Crystal	System	Method	Remark	Result
bare (100)-oriented TiC surface	ordered monolayer of the carboxylic acid C13H26O2 (R-COOH → RCOO* + ½ H2, R = dodecyl)	optB88-vdW on rev-vdW-DF2 geometries	this kind of calculation missed its lab check	surface coverage that minimizes the energy per molecule (out of 3.57, 4.29 and 5.36) 4.29 molecules/nm²
bare (10-10)-oriented AlN surface	ordered monolayer of the sulfonic acid C6H6O3S (R-SO3H → RSO3* + H*, R = phenyl, H* on a surface anion)	BEEF-vdW on rev-vdW-DF2 geometries	this kind of calculation missed its lab check	surface coverage that minimizes the energy per molecule (out of 2.59, 3.24 and 4.32) 2.59 molecules/nm²